Simulation summary

## PtCu (space group I41/amd)
HSE results
remark: doubtful: it includes the strain energy of another functional's geometry
E_form: -0.14 eV/atom

## MgPt₈ (space group I4/mmm), (110) face, thickness t = 17.6 Å
r²SCAN results
mean distance to the closest neighbouring atom: 2.732 angstrom
vertical distance between the film's topmost and bottommost nuclei: 15.61 angstrom
minimum interatomic distance: 2.696 angstrom

## In₅GaTeSe₅ (space group Cm), two-dimensional structure, 1-layer
HSE06+D3 results
theoretical lowest direct bandgap: 2.189 eV

## Sn₅Se₆ (space group C2/m)
SevenNet-l3i5 (machine-learned potential) results
mean atomic volume: 28.8 Å3/atom

## FeCo3Pd2 (space group P-3m1)
MACE-MPA-0 (machine-learned potential) results
C44: 63.90 GPa
Poisson's ratio νH in the Hill approximation: 0.320
polycrystalline P-wave velocity: 5.275 km s⁻¹
transverse acoustic velocity vT in polycrystalline form: 2.717 km s⁻¹
Debye temperature from elastic constants: 386.6 K

## B2 RhGa (space group Pm-3m), (110) surface, 6.4 Å film
GGA-PBEsol results
density of states within about 0.2 eV of the Fermi energy: 0.520 states/eV per atom

## CaYPt2 (space group Amm2)
GGA-PBEsol results
transverse acoustic velocity vT in polycrystalline form: 1.826 km s⁻¹
Debye temperature from elastic constants: 218.5 K

## La₂Pt₃NiIn₂ (space group P3m1), (11-20) face, thickness t = 6.9 Å
GGA-PBEsol results
density of states within about 0.2 eV of the Fermi energy: 0.646 states/eV per atom

## HfTiGe₂O₈ (space group P2)
HSE results
theoretical largest Eg near the Fermi energy: 4.386 eV
theoretical HOMO-LUMO energy gap ΔEHL: 4.386 eV

## PbCd₂Te₃ (space group Pmn2₁), neutral vacant Pb site (VPb), 24-atom supercell
GGA-PBEsol results
mean radial displacement of the defect's first coordination shell (positive outward): -0.471 angstrom
largest displacement magnitude among host-lattice atoms: 0.787 angstrom

## Ca₂PbI₆ (space group P-31m), two-dimensional structure, 1-layer
r²SCAN results
IP: 6.79 eV

## Ca₂ZrSnP₂N₂ (space group P2/m)
HSE results
density of states within about 0.4 eV of the Fermi energy: 0.062 states/eV per atom

## Pt₆Pd₂B (space group Fm-3m)
HSE results
density of states within about 0.4 eV of the Fermi energy: 0.982 states/eV per atom

## Sc₅Fe₂Cu (space group Fmmm), neutral vacant Fe site (VFe), 32-atom supercell
GGA-PBEsol results
density of states within about 0.4 eV of the Fermi energy: 1.069 states/eV per atom

## LaRuRhAs₂ (space group I-4m2), neutral vacant La site (VLa), 25-atom host supercell, chemical potentials taken from the elemental phases
PET-OMAD-S (machine-learned potential) results
remark: doubtful: it relaxed to a cell whose proportions differ from the given one's by over 8%
defect formation enthalpy ΔHf: 3.25 eV

## chalcopyrite AgAlSe2 (space group I-42d), Fe substituting for Al, 1 in 8
DFT-LDA results
net spin magnetic moment per cell: 5 μB
largest atomic spin magnetic moment: 3.615 μB

## AgGaP₂S₆ (space group C2), two-dimensional structure, 1-layer
DFT-LDA results
harmonic average of the effective mass of holes over crystal directions: 0.712 m0

## SnSi₅C₃Ge₃ (space group Pmm2), neutral vacant C site (VC) (site 3 of 3), 48-atom supercell
HSEsol results
density of states within about 0.4 eV of the Fermi energy: 0.113 states/eV per atom

## orthorhombic Cu₂GeSe₃ (space group Imm2), Sb substituting for Se (SbSe) (next to 3 Cu and 1 Ge), 1 in every 15 substituted
r²SCAN results
lattice parameter a: 3.985 angstrom
lattice parameter b: 11.82 angstrom
c-axis length: 5.576 angstrom
average nearest-neighbor distance at the 4-coordinate dopant site: 2.519 angstrom
relative change in volume per atom: 1.479 %

## LaMoO4 (space group C2/c), S substituting for O (4-fold site), 1 in 16
r²SCAN results
lattice parameter a: 7.297 angstrom
lattice parameter b: 11.94 angstrom
c-axis length: 5.188 angstrom
average distance from the dopant site to its nearest neighbor: 2.289 angstrom
relative change in volume per atom: 5.611 %

## monoclinic double perovskite Sr₂ScNbO₆, (010) face, thickness t = 5.7 Å
r2SCAN+rVV10 results
IP: 5.11 eV

## Fe₅Pd₇ (space group C2/m)
r2SCAN+rVV10 results
net magnetic moment μ: 1.48 μB/atom

## BaCu₂Al₃ (space group Cmcm), neutral vacant Cu site (VCu), 24-atom host supercell, chemical potentials taken from the elemental phases
GGA-PBEsol results
defect formation enthalpy ΔHf: 1.49 eV

## K₃BiAs₆Se₁₂ (space group P-3), neutral interstitial K (Kᵢ), 44-atom host supercell, chemical potentials taken from the elemental phases
GGA-PBEsol results
remark: doubtful
defect formation enthalpy ΔHf: -0.23 eV